r2SCAN+rVV10 run on Cs2SiSbP (space group P-1) finished: density = 4.10 g/cm³, energy above competing phases = 19 meV/atom, cohesive energy = 3.09 eV/atom
r2SCAN+rVV10 run on β-Li2SO4 (space group P21/c) finished: static dielectric constant = 4.4
r2SCAN+rVV10 run on ordered Sr0.2Ca0.8 (space group P63/mmc) finished: volume = 45.2 Å³ per atom
PBE run on gold gallium sulfide AuGaS2 (space group C222) finished: net magnetic moment = 0.00 μB per atom